{"compound": "La2N2Se", "space_group": "C2/c", "method": "r2SCAN meta-GGA", "shear modulus [GPa]": 50.7, "Young's modulus [GPa]": 127, "Poisson ratio": 0.25, "density [g/cm³]": 6.35, "hydrostatic bulk modulus [GPa]": 83.2, "universal anisotropy index": 0.34}
{"compound": "μ-W6Fe7", "method": "r2SCAN meta-GGA", "shear modulus [GPa]": 111, "Young's modulus [GPa]": 286, "Poisson ratio": 0.28, "density [g/cm³]": 14.4, "hydrostatic bulk modulus [GPa]": 219, "universal anisotropy index": 0.18}